First-principles data

DFT (r2SCAN) run on cubic InRuY4 in F-43m finished: g(E_F) = 0.74 per eV per atom
DFT (r2SCAN) run on monoclinic Al7Pd4La3 in C2/m finished: g(E_F) = 0.45 per eV per atom
DFT (r2SCAN) run on Ti3AgN in Cmcm finished: g(E_F) = 0.78 per eV per atom
DFT (r2SCAN) run on tetragonal Sn4GaAg3Sr2 in P-4m2 finished: g(E_F) = 0.27 per eV per atom